Calculated properties

Within r²SCAN+rVV10, cesium tetrabromocadmate (space group Pnma) is found to have a formation energy of -1.64 eV per atom.
Bi6Cd3Te2Cl8 (space group C2/m) was studied in HSE06, where its calculated band gap equals 1.27 eV.
Within PBE, Y2CoAlO6 (space group P2_1/c) is found to have a volume of 10.5 Å³ per atom.
La2CuTiO6 (space group P2_1/c) was studied in r2SCAN, where its energy above competing phases equals 16 meV/atom.
Na2CdSnSe4 (space group I-4) was studied in r²SCAN+rVV10, where its formation energy equals -0.86 eV per atom.
D022 VPd3 (space group I4/mmm) was studied in PBE, where its net magnetic moment equals 0.00 μB per atom.
Th3PaO8 (space group I4/mmm) was studied in r2SCAN, where its calculated least direct gap equals 0.61 eV.
Co5S6 (space group R-3) was studied in r2SCAN, where its volume equals 13.9 Å³ per atom.
Within r²SCAN+U, MnO (space group P3) is found to have a net magnetic moment of 0.00 μB per atom.
Within r2SCAN, Dy2SiPo (space group R-3m) (remark: 4f moments left out) is found to have a net magnetic moment of 0.00 μB per atom.
Within r²SCANh, Li2CaSiS4 (space group I-42m) is found to have a formation energy of -1.55 eV per atom.
Within PBE, V2ON (space group R-3m) (spin polarization neglected) is found to have a density of 5.94 g/cm³, a cohesive energy of 6.15 eV/atom and a states at Fermi level of 0.79 per eV per atom.
Within r²SCAN+rVV10, CsHg2Br5 (space group I4/mcm) is found to have a density of 5.26 g/cm³, an energy above competing phases of 65 meV/atom and a cohesive energy of 2.09 eV/atom.
Within r2SCAN, Li3AsF6 (space group P1) is found to have a density of 3.15 g/cm³, an energy above competing phases of 36 meV/atom and a cohesive energy of 4.06 eV/atom.
Within r2SCAN, Hf2SbO6 (space group P-1) is found to have a formation energy of -2.94 eV per atom.
V8O (space group P4_2/mnm) was studied in r2SCAN, where its net magnetic moment equals 0.00 μB per atom.